Ca2 P1 Sb1 Zn1 [P2$_1$/m] / r2SCAN+rVV10 / theoretical min. direct gap 0.99 eV / theoretical electronic band gap E$_g$ with SOC included 0.58 eV
C1 In1 V2 [P6$_3$/mmc] / r2SCAN / nearest-neighbour V–C distance 2.03 angstrom / nearest-neighbour V–In distance 2.91 angstrom
Fe6 Ni1 V5 [Immm] / r2SCAN with spin–orbit coupling / Ni orbital moment for magnetization along the c axis 0.049 μB / Ni orbital moment for magnetization along the a axis 0.042 μB
Mg1 Rh1 Ru1 Si1 [F$\bar{4}$3m] / r2SCAN / B$_0$ 209 GPa